compound & space group & system & functional & result \\
\hline
wolframite-type scandium niobate & - & Sc-site Ga, 1 in 4 & HSE06 hybrid DFT & lattice constant a 4.753 Å; lattice constant b 5.662 Å; lattice constant c 5.045 Å; mean distance from the doped site to its 6 nearest neighbours 2.027 Å; change in volume per atom -2.113 % \\
BeHgS2 & #33 & - & HSE06 hybrid DFT & lattice constant a 6.448 Å; lattice constant b 7.628 Å; lattice constant c 6.230 Å; density 5.933 g/cm³; mean distance to the nearest neighbour 2.216 Å; shortest distance between two atoms 2.103 Å \\
zircon-type hafnium silicate & - & Hf-site Re, 1 in 8 & GGA-PBEsol & lattice constant a 6.562 Å; lattice constant c 5.969 Å; change in volume per atom -0.549 % \\
Ga6PAs5 & #6 & - & r2SCAN meta-GGA & lattice constant a 6.898 Å; lattice constant b 3.982 Å; lattice constant c 9.744 Å \\
BeAl2SiN4 & #121 & Al-site Zn, 1 in 16 & r2SCAN meta-GGA & lattice constant a 4.217 Å; lattice constant c 8.491 Å; mean distance from the doped site to its 4 nearest neighbours 1.973 Å; change in volume per atom 0.372 % \\
ordered Ga0.25Al0.75P0.25As0.75 & #25 & Ga-site Zn, 1 in 4 & r2SCAN meta-GGA & lattice constant a 3.981 Å; lattice constant b 7.944 Å; lattice constant c 5.616 Å; mean distance from the doped site to its 4 nearest neighbours 2.419 Å; change in volume per atom -0.115 % \\
ordered MoSSe0.5Te0.5 & #160 & S-site P (site 2 of 2), 25% P & r2SCAN+rVV10 & lattice constant a 3.305 Å; lattice constant c 38.69 Å; mean distance from the doped site to its 3 nearest neighbours 2.384 Å; change in volume per atom -0.130 % \\
TaNb2SiC4 & #156 & C-site N (next to 3 Nb and 1 Si), 1 in 16 & r2SCAN meta-GGA & lattice constant a 3.291 Å; lattice constant c 11.21 Å; mean distance from the doped site to its 4 nearest neighbours 2.020 Å; change in volume per atom -0.521 % \\
Ta3Pd & Cmmm & - & r2SCAN meta-GGA & lattice constant a 3.470 Å; lattice constant b 4.444 Å; lattice constant c 8.866 Å; density 15.77 g/cm³; mean distance to the nearest neighbour 2.767 Å; shortest distance between two atoms 2.749 Å \\
Ba5Ga2Al3Sn & #187 & Ga-site Cd, 25% Cd & r2SCAN meta-GGA & lattice constant a 6.070 Å; lattice constant c 11.12 Å; mean distance from the doped site to its 3 nearest neighbours 2.785 Å; change in volume per atom 1.998 % \\
Cs2Cd2SPo2 & #12 & - & GGA-PBEsol & lattice constant a 14.77 Å; lattice constant b 4.711 Å; lattice constant c 9.048 Å \\
La2Ir3RhSi4 & #21 & - & r2SCAN meta-GGA & lattice constant a 5.827 Å; lattice constant b 5.829 Å; lattice constant c 10.40 Å \\
RhCoCu2Al6 & #156 & - & r2SCAN meta-GGA & lattice constant a 4.073 Å; lattice constant c 10.06 Å; density 5.181 g/cm³; mean distance to the nearest neighbour 2.442 Å; shortest distance between two atoms 2.340 Å \\
ordered LaPt2Ga1.5Al0.5 & #115 & - & r2SCAN meta-GGA & lattice constant a 4.306 Å; lattice constant c 10.51 Å \\
FeAl3Si2 & #60 & Si-site Ge, 1 in 8 & r2SCAN meta-GGA & lattice constant a 6.049 Å; lattice constant b 6.045 Å; lattice constant c 9.419 Å; mean distance from the doped site to its 9 nearest neighbours 2.650 Å; change in volume per atom 0.921 % \\
U3H2O10 & P-1 & P substituting for O (site 5 of 5), 1 in 20 & GGA-PBEsol & lattice constant a 5.686 Å; lattice constant b 5.989 Å; lattice constant c 7.354 Å; mean distance from the doped site to its nearest neighbour 2.522 Å; change in volume per atom 4.907 % \\